Simulation summary

Al3BAs4 (Cm)
functional: PBE
mean distance from the As site to its first shell of neighbours: 2.353 Å

Ga2B3N3As2 (Cm)
functional: PBE
mean distance from the As site to its first shell of neighbours: 2.057 Å

Ga4As2N3Sb3 (Cm)
functional: r²SCAN
mean distance from the As site to its first shell of neighbours: 1.936 Å

ScAl2B5As8 (Cm)
functional: r²SCAN
mean distance from the As site to its first shell of neighbours: 2.210 Å

BiAs3SeTe5 (Cm)
functional: PBE+D3(BJ)
mean distance from the As site to its first shell of neighbours: 2.834 Å

AlBAs2 (C2/m)
functional: rVV10
mean distance from the As site to its first shell of neighbours: 2.138 Å

ordered Sn2Si0.5Ge0.5As4 (Pm)
functional: r²SCAN
mean distance from the As site to its first shell of neighbours: 2.557 Å

Zr4GeAs7 (Pm)
functional: r²SCAN
mean distance from the As site to its first shell of neighbours: 2.830 Å

As2FeAlO6 (C2/m)
functional: PBEsol
mean distance from the As site to its first shell of neighbours: 1.796 Å

ordered MgSn0.5Si0.5As2 (C2)
functional: PBE
mean distance from the As site to its first shell of neighbours: 2.469 Å

InGaAlAs3 (Cm)
functional: PBE
mean distance from the As site to its first shell of neighbours: 2.540 Å